SnPtSSe3 [Cm], atomically thin sheet, 1-layer by rev-vdW-DF2 → computed band gap 0.85 eV
PdIn intermetallic [Pm-3m] by r2SCAN-L → mean density of states in a window of roughly ±0.4 eV centred on E_F 0.340 states/eV per atom
BaZnIn4 intermetallic [Cmcm], (110) slab, thickness t = 4.5 Å by DFT (LDA) → mean density of states in a window of roughly ±0.2 eV centred on E_F 0.600 states/eV per atom
Ti2Pt [I4/mmm], (100) surface, 11.0 Å film by hybrid DFT (HSE06) → computed band gap 0.00 eV
Cd2Hg4Se3Te3 [Cm], neutral Te vacancy (next to 1 Cd and 3 Hg), 36-atom cell by r2SCAN+D3(BJ) → computed maximum gap around the Fermi energy 0.656 eV, computed highest occupied to lowest unoccupied eigenvalue gap 0.656 eV
barium iridium phosphide (BaIr8P4) [I4/m], (110) slab, thickness t = 14.6 Å by DFT (r2SCAN) → surface energy γ 1.85 J m-2
IrPt8 [I4/mmm] by PET-MAD-S 1.6 (machine-learned potential) → lowest Γ-point phonon frequency excluding acoustic modes (imaginary reported as negative) 85.31 cm-1
titanium cobalt germanide (Ti4Co7Ge6) [Im-3m], substitutional zinc on the cobalt site (4-fold site), sublattice concentration 1/14 by DFT (r2SCAN) → mean density of states in a window of roughly ±0.4 eV centred on E_F 0.691 states/eV per atom
Sr5CaZn6 intermetallic [C2/m], substitutional hafnium on the strontium site (site 3 of 3), sublattice concentration 1/15 by WC (remark: doubtful: it includes the strain energy of another functional's geometry) → substitution energy 0.43 eV
MgIn9Ga2 [P4/mmm], Zn substituting for Ga, 1 in 4 by DFT (PBEsol) → substitution energy 0.27 eV
palladium boride (Pd2B) [Pnnm] by hybrid DFT (HSE06) → mean density of states in a window of roughly ±0.2 eV centred on E_F 0.214 states/eV per atom
ZrS2I2 [P-1], atomically thin sheet, 2-layer-thick film by HSE06+D3 → cleavage energy 0.16 J m-2
Pd8AuZn2 intermetallic [C2/m] by DFT (r2SCAN) → mean density of states in a window of roughly ±0.4 eV centred on E_F 0.772 states/eV per atom
titanium tantalum germanide (Ti3Ta2Ge3) [P63/mcm], neutral carbon in an interstitial position, 32-atom supercell by DFT (r2SCAN) → mean density of states in a window of roughly ±0.4 eV centred on E_F 0.551 states/eV per atom
germanium nitride [I41/amd], substitutional manganese on the germanium site (6-fold site), sublattice concentration 1/12 by N12-SX → computed maximum gap around the Fermi energy 2.441 eV, computed highest occupied to lowest unoccupied eigenvalue gap 2.441 eV, net spin magnetisation per cell 3 Bohr magnetons, largest local spin magnetic moment μ_spin 2.760 Bohr magnetons
SrLa3Al8 intermetallic [P3m1], substitutional gallium on the aluminum site (site 1 of 4), sublattice concentration 1/24 by DFT (r2SCAN) → mean density of states in a window of roughly ±0.4 eV centred on E_F 0.569 states/eV per atom
NbCu2 intermetallic [I4/mmm], (100) slab, thickness t = 4.1 Å by DFT (r2SCAN) → avg. NN distance r_NN 2.480 angstrom, z_max − z_min of the slab's atomic positions 2.599 angstrom, shortest interatomic contact 2.438 angstrom
hafnium tantalum silicide (HfTa4Si3) [I4/mcm], (101) slab, thickness t = 9.0 Å by HISS → electron work function 4.09 eV
Mg3Y3PtCuAl [P3], neutral platinum self-interstitial, 27-atom supercell by DFT (r2SCAN) → mean density of states in a window of roughly ±0.4 eV centred on E_F 0.616 states/eV per atom
BaYPd2Ga2 intermetallic [P-3m1] by PET-MAD-S 1.6 (machine-learned potential) (remark: without LO-TO splitting) → highest phonon wavenumber at q = 0 (without LO–TO splitting) 187 cm-1
niobium boride (Nb2B3) [Cmcm], (001) slab, thickness t = 4.7 Å by DFT (r2SCAN) (remark: doubtful) → mean density of states in a window of roughly ±0.2 eV centred on E_F 0.406 states/eV per atom
CeCoGeH [P4/nmm] by DFT (r2SCAN) → mean density of states in a window of roughly ±0.2 eV centred on E_F 0.976 states/eV per atom
CaYPd6 intermetallic [P-6m2], neutral palladium vacancy defect (site 2 of 2), 24-atom supercell by DFT (PBEsol) → mean density of states in a window of roughly ±0.4 eV centred on E_F 0.680 states/eV per atom
In3Ga3N5As [P3m1] by DFT (r2SCAN) → a-axis length 6.958 angstrom, c-axis lattice parameter 17.38 angstrom